Calculated properties

AgAs2Ga3Se2 in P-4m2 (ε_biax = +2.4% in the (110) plane) was studied in CAM-B3LYP, where its calculated smallest direct gap equals 3.045 eV, its energy relative to the unstrained cell equals 8.063 meV/atom and its mean in-plane stress, positive in tension equals 2.179 GPa.

Within hybrid DFT (HSE06), CaPbO2S in P4mm (remark: doubtful) is found to have a calculated smallest direct gap of 0.457 eV.